Computed values

Rb4RhO4 (I4/m) was studied in r2SCAN, where its shortest Rh–O distance equals 1.92 Å and its shortest Rb–O distance equals 2.71 Å.
Y6SeS5 (C2/m) was studied in r2SCAN, where its Y 4d orbital occupancy per atom equals 2.2, its Se 4p orbital occupancy per atom equals 4.7, its Se 4p-band center vs. E_F (occupied states) equals -5.08 eV, its S 3p orbital occupancy per atom equals 4.6 and its S 3p-band center vs. E_F (occupied states) equals -5.60 eV.
Ba2CaF8 (Cm) was studied in r2SCAN, where its elastic tensor component C44 equals 21.6 GPa, its elastic tensor component C55 equals 21.4 GPa, its elastic tensor component C66 equals 27.4 GPa, its elastic tensor component C15 equals -1.2 GPa, its elastic tensor component C25 equals 12.9 GPa and its elastic tensor component C35 equals 4.5 GPa.
BiIn2Se4 (I4/m) was studied in r²SCAN+rVV10, where its computed lowest direct bandgap equals 1.31 eV and its computed E_g^SOC equals 0.84 eV.
Mn2P2O7 (P21/c) was studied in r²SCAN+U, where its mean Mn spin moment together with the spin it induces in its surroundings equals 5 μB.
Ti2Ni9Pt (P4/mmm) was studied in r2SCAN, where its R at λ = 450 nm equals 67 %, its R at λ = 550 nm equals 63 %, its R at λ = 633 nm equals 61 % and its R at λ = 650 nm equals 61 %.
K2Ga2Sn (I4/mmm) was studied in r2SCAN, where its NN Ga–Ga separation equals 2.47 Å, its shortest Ga–Sn distance equals 2.92 Å, its NN K–K separation equals 3.42 Å and its shortest K–Sn distance equals 3.63 Å.
Within r2SCAN, NbMnNiIr (Pmmm) is found to have an imaginary part of the interband dielectric function at 0.5 eV of 33, an imaginary part of the interband dielectric function at 0.75 eV of 27, an imaginary part of the interband dielectric function at 1 eV of 29, an imaginary part of the interband dielectric function at 1.25 eV of 33, an imaginary part of the interband dielectric function at 1.5 eV of 36 and an imaginary part of the interband dielectric function at 2 eV of 41.